Task: estimate the VASP (PBEsol, Makov-Payne) result for O in Al38Ga10N48.
Answer: depth of the (+/−) level -0.436 eV and optical ionization energy 1.99 eV